DFT results

The reaction Hf* + 4 F* + Zn(C2H5)2(g) → Hf vacancy + HfF3(C2H5)(g) + ZnF(C2H5)(g) at a top Hf atom (originally bonded to 6 F) on (100) HfF4 surface (1.52 nm^2 surface supercell) was studied in HSE06-D3(BJ)//r²SCAN+rVV10 (remark: r2SCAN+rVV10 missed its lab check on which materials etch), where its overall reaction energy per atom removed equals 4.24 eV.
interstitially incorporated C close to where the SiO2 film meets the 4H-SiC(11-20) substrate (6.4 Å into the 4H-SiC from interface 1, bonded to 1 C + 2 Si at charge +2, bonded to 1 C + 3 Si at charge -2) was studied in HSE06 (remark: one site in one model; this method missed its lab check), where its E_opt(-1 → -2) above EV of 4H-SiC equals 3.17 eV, its ionic relaxation energy in charge state -2 after a vertical transition from charge state -1 equals 0.39 eV, its E_opt(-2 → -1) above EV of 4H-SiC equals 2.33 eV, its ionic relaxation energy in charge state -1 after a vertical transition from charge state -2 equals 0.45 eV and its configuration coordinate displacement ΔQ for the -1/-2 transition equals 1.2 amu^½ Å.
Within CCSD(T)//ωB97X-D3(BJ), the gas-phase dissociative electron attachment e⁻ + SnHCl3 → SnHCl2⁻ + Cl (remark: not checked against measurements) is found to have a thermochemical onset at 0 K of 0.48 eV.
tetragonal P42/nmc ZrO2 with Ga substituting 12.5% of the cation sites and F substituting 6.25% of the anion sites (zero external stress, random alloy modelled by one Zr28Ga4O60F4 SQS) was studied in HSE06 on r²SCAN+rVV10 geometries (remark: the same calculation in r2SCAN+rVV10 missed its lab check), where its E − E_Pca2_1 equals -6.5 meV per formula unit.
Within r2SCAN, Mo on Si's site in 3C-SiC (space group F-43m) (in its lowest form at each charge) (remark: not checked against measurements) is found to have a relaxation volume in charge state 0 of 7.6 Å3, a rate of change of formation energy with (001) in-plane biaxial tensile strain at charge 0 of -145 meV/% and a slope of defect formation energy vs. axial tensile strain, uniaxial stress in the [110] direction, q = 0 of -77 meV/%.
W(CO)6 adsorbed on a full inhibitor layer of (dimethylamino)trimethylsilane (bound by SiMe3(NMe2) + H* → SiC3H9* + C2H7N; 2.8 per nm²), less one molecule per cell, on OH-terminated amorphous SiO2 (4.1 OH nm⁻²) (simulation cell cross-section 1.45 nm²) was studied in r²SCAN+rVV10 (remark: one patch of a glass that a learned potential made; the slab has a lower form), where its d(C_mol···H_inh), shortest equals 2.67 Å, its elevation of the precursor's W above the highest non-hydrogen atom of the undisturbed layer equals 1.0 Å and its q_Bader of the adsorbed molecule equals -0.03 e.
Within PBEsol + non-self-consistent spin-orbit coupling on rescaled r²SCAN geometries, a free-standing (100) slab, 0.66 nm thick, of Ta (space group Im-3m, cubic) (4 ML thick) is found to have a DOS at EF of 1.42 states/(eV atom).
Within scalar-relativistic LDA, a two-atom system of uncharged V and Se in free space (unrestricted formalism, lowest electronic state obtained) (remark: unlike r2SCAN's) is found to have a net number of unpaired electrons at 1 Å of 1, a net number of unpaired electrons at 1.1 Å of 1 and a net number of unpaired electrons at 1.2 Å of 3.
Within RPBE//r²SCAN+rVV10, hydroxylated bixbyite In2O3(111), with 3.4 bridging OH per nm², after replacing 3.4 OH per nm² by F (1.78 nm^2 surface supercell) is found to have a change in the vacuum level from the unmodified surface, with potentials aligned deep in the slab of 1.46 eV.
An O atom (bonded to 1 In, 2 Ga and 1 Zn; 3.81 Å from the defect) at interstitial H (charge +1; as a hydroxyl; nearest metals Ga at 2.5 Å, Ga at 2.5 Å, In at 2.6 Å, Ga at 2.7 Å and In at 3.1 Å) in amorphous oxide with a metal composition of In:Ga:Zn = 2:2:1 was studied in r2SCAN (remark: not checked against measurements; a learned potential made the glass; without the cell's charged background, about 0.2 eV higher per unit of positive charge; with the core hole its sign may differ), where its O 1s binding energy shift in the initial-state approximation, relative to the O mean in the pristine film equals 0.22 eV and its initial-state O 1s core-level binding energy shift relative to the same atom in the defect-free structure equals 0.00 eV.
Rh self-diffusion along the Σ3 (111)[1-10] symmetric tilt grain boundary in fcc Rh was studied in PBEsol (remark: the same calculation in r2SCAN missed its lab check), where its diffusion barrier of the Rh vacancy along [1-10] equals 1.76 eV, its diffusion barrier of the Rh vacancy along [11-2] equals 1.76 eV, its rhodium self-interstitial migration barrier, [1-10] direction equals 0.34 eV and its rhodium self-interstitial migration barrier, [11-2] direction equals 0.34 eV.
Within r2SCAN, a Zn atom (neighbours O at 1.88, 1.95, 2.01 and 2.28 Å; nearest metal Ga at 2.87 Å; 2.53 Å from the defect) at an O vacancy (charge +2; the missing O was bonded to 2 In, 1 Ga and 1 Zn; nearest metals Zn at 2.5 Å, In at 2.8 Å, Ga at 2.8 Å, In at 3.3 Å and In at 3.5 Å) in amorphous oxide with a metal composition of In:Ga:Zn = 3:2:1 (remark: such values missed their lab check; a learned potential made the glass; includes a lasting rearrangement of the glass) is found to have a ⁶⁷Zn quadrupolar coupling constant C_Q of 35.8 MHz and a quadrupolar asymmetry of 0.50.
Within rev-vdW-DF2, decomposition of adsorbed Zn(C2H5)2 to adsorbed Zn(C2H5) and adsorbed C2H5 on the Mo(110) surface (remark: this method puts whole depositions too far uphill) is found to have an energy of reaction with all species adsorbed separately of -0.85 eV.
Within r²SCAN with semicore states, an In atom (bonded to 5 O at 2.02 to 2.35 Å) in amorphous InGaZnO4 of low density (5.24 g/cm³) (defect-free, quenched sample 5) (remark: such values missed their lab check, which had only other elements; a learned potential made the glass) is found to have a C_Q(¹¹⁵In) of 261 MHz.
the gas-phase dissociative ionization e⁻ + Ga(tBu)3 → Ga(tBu)2⁺ + tBu + 2 e⁻ was studied in ωB97M-V//ωB97X-D3(BJ) (remark: not checked against measurements), where its thermochemical onset at 0 K equals 8.12 eV.
Within DD-PBE0, interstitial O in amorphous In-Ga-O with an In/Ga atomic ratio of 1/2 (at a site where it rests at charge 0 as a peroxide ion, with O bonded to Ga at 2.01 Å, Ga at 2.10 Å, In at 2.45 Å, and O bonded to Ga at 1.94 Å, In at 2.33 Å) (remark: a learned potential made the glass; not checked against measurements, and a related check on crystals missed; a single hole may be bound too weakly; one site in one model) is found to have an effective U of the defect of -1.06 eV.
Within binary-encounter-Bethe (BEB) theory on Hartree-Fock orbitals with an ωB97M-V threshold, gaseous ZnEt(NCO) (name: ethyl(isocyanato)zinc) (remark: not checked against measurements) is found to have a peak value of the total electron ionisation cross-section Q_ion of 12.0 Å² and an electron ionization (EI) cross-section peak energy of 86 eV.
Within r²SCAN-D4/SMD//B3LYP-D4 with no outer waters, the complex formation step NH3 + [Fe(NH3)2(H2O)4]³⁺ ⇌ [Fe(NH3)3(H2O)3]³⁺ + H2O in aqueous medium (remark: the same calculation in ωB97M-V/SMD missed its lab check; the method's mean absolute error on like measurements is 8.8 log units) is found to have a log10 of the association constant at 25 °C of 6.0.
Ir(CH2CHCH2)2 adsorbed on Ir(111) was studied in optB88-vdW//rev-vdW-DF2 (remark: the same calculation in rev-vdW-DF2 missed its lab check), where its reaction energy of formation from solid iridium, gaseous CH4 and gaseous H2 equals 4.60 eV.
an isolated pair of neutral N and Xe atoms (lowest electronic state found, relative to the separate atoms) was studied in scalar-relativistic LDA (remark: not checked against measurements), where its energy relative to the separated atoms at R = 0.2 Å equals 7011.4 eV, its energy relative to the separated atoms at R = 0.25 Å equals 4328.8 eV, its energy relative to the separated atoms at R = 0.3 Å equals 2851.5 eV, its energy relative to the separated atoms at R = 0.35 Å equals 1986.7 eV, its energy relative to the separated atoms at R = 0.4 Å equals 1435.8 eV and its energy relative to the separated atoms at R = 0.45 Å equals 1054.2 eV.
the gas-phase ion-pair formation e⁻ + InMe2(iPr) → InMe(iPr)⁺ + CH3⁻ + e⁻ was studied in B2GP-PLYP-D3(BJ)//ωB97X-D3(BJ) (remark: not checked against measurements), where its thermochemical onset at 0 K equals 8.28 eV.
the gas-phase reaction YF → Y + F was studied in a collision-limit estimate on r²SCAN-D4//PBE0-D3(BJ) (remark: not checked against measurements), where its log10 k∞ (s⁻¹), upper bound, 200 °C equals -57.5, its log10 k∞ (s⁻¹), upper bound, 300 °C equals -44.7 and its log10 k∞ (s⁻¹), upper bound, 400 °C equals -35.7.
The reaction [C6H17N2Si]* + Ru(dmpd)2 → dmpd* + [C6H17N2Si]Ru(dmpd)* (Ru(dmpd)2 = bis(2,4-dimethylpentadienyl)ruthenium) at a full inhibitor layer of bis(dimethylamino)dimethylsilane (bound by SiMe2(NMe2)2 → SiC6H17N2* + ½ H2; 1.9 per nm²) on pristine Ru(0001) (simulation cell cross-section 1.57 nm²) was studied in rev-vdW-DF2//r²SCAN+rVV10 (remark: not checked against measurements; from a constrained structure, not a true saddle), where its transition-state energy relative to the separated reactants equals 3.16 eV and its transition-state energy relative to the adsorbed state equals 3.81 eV.
the aqueous cleavage of the Si-Sb bond of SiH2(OH)-SbH2 (a cluster model of antimony-doped silicon) by HF2⁻ (associative pathway, 3 additional explicit waters, etchant concentration 1 mol/L) was studied in r²SCAN-D4/SMD//B3LYP-D4 (remark: this method missed its lab check; the change with temperature is unreliable; the vibrations don't confirm a saddle), where its log10 of the Eyring rate constant per bond (s⁻¹) at 80 °C and 1 M etchant equals 4.6.
Within r²SCAN + spin-orbit coupling + Boltzmann transport with a constant mean free path, LuB12 (space group Fm-3m, cubic) (r2SCAN-optimized geometry) (remark: the same calculation in r2SCAN missed its lab check) is found to have a low-field Hall coefficient R0 at T = 295 K of -4.66 ×10⁻¹⁰ m³/C.
Copper incorporated on the aluminum sublattice (Cu(Al)) in AlRh (space group Pm-3m, cubic) was studied in RPBE (remark: not checked against measurements), where its formation energy relative to the most stable Cu site in the extreme Rh-rich limit, where a native defect has zero formation energy equals 0.00 eV, its formation energy relative to the most stable Cu site in the extreme Al-rich limit, where a native defect has zero formation energy equals 0.76 eV and its formation energy relative to the most stable Cu site, at the midpoint of the chemical potential range equals 0.00 eV.
Within HSE06, N on O's site in amorphous In-Ga-Zn oxide (In:Ga:Zn = 10:1:1) (at an O site originally bonded to In at 2.07 Å, In at 2.10 Å, In at 2.16 Å) (remark: a learned potential made the glass; not checked against measurements, and a related check on crystals missed; the RPA puts such levels lower in energy; one site in one model) is found to have a charge-state transition level (+/−) under the CBM of 0.17 eV.
the gas-phase dissociative electron attachment e⁻ + TiMe → Ti + CH3⁻ was studied in ωB97M-V//ωB97X-D3(BJ) (remark: not checked against measurements; a ground state's spin is unsure), where its thermochemical onset at 0 K equals 2.06 eV.
an O vacancy near the interface of a HfO2 and SiO2 bilayer on Si(001), HfO2 outermost (1.6 Å into the amorphous HfO2 from interface 2, the first interface of SiO2 with HfO2, total charge +1, reaction: H in the O vacancy → the vacancy + H on a nearby anion) was studied in HISS (remark: one path at one site in one model; not checked against measurements), where its Ea (forward) equals 3.08 eV, its reverse energy barrier equals 0.80 eV and its ΔE = E_final − E_initial equals 2.28 eV.
An In atom (neighbours O at 2.12, 2.16, 2.19, 2.24, 2.25 and 2.27 Å; nearest metal Ga at 3.29 Å; 4.89 Å from the defect) at an O vacancy (charge +1; the missing O was bonded to 2 In and 2 Ga; nearest metals Ga at 1.8 Å, Ga at 2.2 Å, In at 2.5 Å, In at 2.6 Å and In at 3.6 Å) in a-InGaO (In:Ga = 3:1) was studied in LAK on r²SCAN geometries (remark: a learned potential made the glass; it may ionize in a larger cell; this form is never the stable one in HSE06), where its s-projected atomic spin population (PAW sphere) equals 0.004 electrons, its p spin population ρp inside the atom's PAW sphere equals 0.002 electrons and its d contribution to the atomic spin moment inside the PAW sphere equals 0.001 electrons.
Within RPBE//r²SCAN+rVV10, the ligand transfer F* + TiCl4 → Cl* + TiFCl3, which hands Cl to a top Zr atom (originally bonded to 5 F and 3 O) on fluorinated monoclinic ZrO2(-111), with 18.0 F per nm² (1.33 nm² cell) (remark: not checked against measurements; other bonds change too; the product has a lower form; the starting site has a lower form; the surface is metastable, as it has a lower form) is found to have a net reaction energy including product desorption, relative to the separated reactants of 1.25 eV and a desorption energy (E_des) of the gas-phase product of -0.06 eV.
a substrate-free film of 10 cation planes cut parallel to (110) from a halite-type MgO crystal (Fm-3m) (2×2 surface unit cell, area 50 Å², H2O adsorbed on both sides, 1 on each) was studied in one-shot HSE06 on r²SCAN+rVV10 orbitals and geometries (remark: not checked against measurements; sensitive to the arrangement of H; the k-mesh can miss a band edge), where its depth of the bulk conduction band minimum below the mean vacuum level of the two faces equals 0.01 eV.